{"formula": "trigonal Ga2GeSe2", "sg": "P3m1", "xc": "r2SCAN", "density-of-states mass of the electrons [mₑ]": 0.11, "electron mass in the lightest direction [mₑ]": 0.10, "electron mass in the heaviest direction [mₑ]": 0.13, "electrons' distance to the next band at their edge [eV]": 0.87, "density-of-states mass of the holes [mₑ]": 1.19, "hole mass in the lightest direction [mₑ]": 0.30}